| formula | symmetry | case | functional | P-In bond distance at the defect in the 64-site cell with one k-point [Å] | total spin moment m_spin [μ_B] |
|---|---|---|---|---|---|
| zinc-blende CdTe | F-43m | In on Cd's site next to P on Te's site, charge 0, C3v symmetry | r²SCAN | 2.521 | 0 |